Crystal	Symmetry	Functional	Computed smallest direct gap [eV]	Computed band gap including spin-orbit coupling [eV]	Computed minimum direct band gap with spin-orbit coupling [eV]
CaPb(BO3)2	R-3	HSE06	4.18	3.65	4.20